## trigonal AlN2Zr (#164)
PBE results
D(E) averaged from about 0.2 eV below to about 0.2 eV above EF: 0.248 states/eV per atom
average vF: 6.886 10⁵ m/s

## orthorhombic AlCo2Fe (#65)
SCAN results
remark: doubtful
D(E) averaged from about 0.2 eV below to about 0.2 eV above EF: 0.238 states/eV per atom
spin polarization near the Fermi level: 52.23 %

## CsCl-type LiAu (Pm-3m), +3% biaxial strain in the (111) plane, other dimensions held
PBEsol results
D(E) averaged from about 0.2 eV below to about 0.2 eV above EF: 0.236 states/eV per atom
average vF: 11.11 10⁵ m/s
strain energy: 12.79 meV/atom
average in-plane normal stress (+ tensile, − compressive): 4.369 GPa

## face-centered cubic ruthenium
SCAN results
D(E) averaged from about 0.2 eV below to about 0.2 eV above EF: 1.005 states/eV per atom
average vF: 7.141 10⁵ m/s

## cubic tin (Sn) (#220)
LDA results
D(E) averaged from about 0.2 eV below to about 0.2 eV above EF: 0.566 states/eV per atom

## body-centered cubic tungsten, +1.5% biaxial strain in the (110) plane
PBE results
D(E) averaged from about 0.2 eV below to about 0.2 eV above EF: 0.454 states/eV per atom
average vF: 7.834 10⁵ m/s
strain energy: 10.27 meV/atom
average in-plane normal stress (+ tensile, − compressive): 7.308 GPa

## orthorhombic CNTaW (#25), +2% biaxial strain in the (001) plane, other dimensions held
PBEsol results
D(E) averaged from about 0.2 eV below to about 0.2 eV above EF: 0.075 states/eV per atom
strain energy: 24.20 meV/atom
average in-plane normal stress (+ tensile, − compressive): 17.84 GPa

## orthorhombic CoFeNiPd (#47), +3% biaxial strain in the (100) plane, other dimensions held
PBEsol results
D(E) averaged from about 0.2 eV below to about 0.2 eV above EF: 0.784 states/eV per atom
spin polarization near the Fermi level: -59.11 %
maximum local spin moment: 2.913 Bohr magnetons
strain energy: 27.77 meV/atom
average in-plane normal stress (+ tensile, − compressive): 11.77 GPa

## hexagonal dicobalt silicide (Co2Si) (#194)
r²SCAN results
D(E) averaged from about 0.2 eV below to about 0.2 eV above EF: 0.733 states/eV per atom

## rock salt niobium monocarbide (#225), +2.4% biaxial strain in the (001) plane
PBE results
D(E) averaged from about 0.2 eV below to about 0.2 eV above EF: 0.391 states/eV per atom
average vF: 7.713 10⁵ m/s
strain energy: 26.76 meV/atom
average in-plane normal stress (+ tensile, − compressive): 15.55 GPa

## tetragonal NiPt2Ru (#123), on the lattice of RuNiCu2
revPBE results
D(E) averaged from about 0.2 eV below to about 0.2 eV above EF: 1.183 states/eV per atom
average vF: 3.707 10⁵ m/s
maximum local spin moment: 0.000 Bohr magnetons

## hexagonal AlInTe3 (#194)
r²SCAN+rVV10 results
remark: doubtful
D(E) averaged from about 0.2 eV below to about 0.2 eV above EF: 0.068 states/eV per atom